First-principles data

Compound; Symmetry; Functional; Computed energy band gap [eV]
ordered Si₁.₅Ge₀.₅Pd; F222; GGA-PBE; 0.00